First-principles data

Calculations on BaCaSb4O12 in P-31m (-1.6% biaxial strain in the (0001) plane) with MACE-MPA-0+D3(BJ) (machine-learned potential) yield a strain energy of 6.833 meV per atom and an average in-plane normal stress (+ tensile, − compressive) of -4.678 GPa.

Calculations on Be2C in Fm-3m (-2.25% uniaxial strain along [111]) with PET-OMAD-S (machine-learned potential) yield a strain energy of 4.893 meV per atom and a tension-positive uniaxial stress of -10.70 GPa.

With SevenNet-l3i5 (machine-learned potential), we obtain for Ga8P7As in R3, #146 (under biaxial strain of -1% in the (0001) plane) a strain energy of 1.479 meV per atom and an average in-plane normal stress (+ tensile, − compressive) of -1.227 GPa.

With PBE, we obtain for RhCo2 in P-6m2 (-1% uniaxial strain along [0001]) (remark: doubtful) a strain energy of 1.452 meV per atom.

With optB88-vdW, we obtain for MoSTe in R3m, #160 (uniaxial strain ∥ [1-100]: +2%) a strain energy of 3.931 meV per atom and a tension-positive uniaxial stress of 2.723 GPa.

With CHGNet 0.3.0+D3(BJ) (machine-learned potential), we obtain for InB3P4 in P-43m (+1.6% uniaxial strain along [111]) a strain energy of 0.972 meV per atom and a tension-positive uniaxial stress of 1.236 GPa.

Calculations on the strontium zirconium ruthenium oxide Sr2ZrRuO6 in I4/m, #87 (under biaxial strain of +3% in the (001) plane) with MACE-MPA-0 (machine-learned potential) yield a strain energy of 18.89 meV per atom and an average in-plane normal stress (+ tensile, − compressive) of 7.294 GPa.

With rigid-ion Morse (force field), we obtain for Li2CaGeO4 in I-42m, #121 (under biaxial strain of -0.5% in the (001) plane) a strain energy of 0.345 meV per atom and an average in-plane normal stress (+ tensile, − compressive) of -0.999 GPa.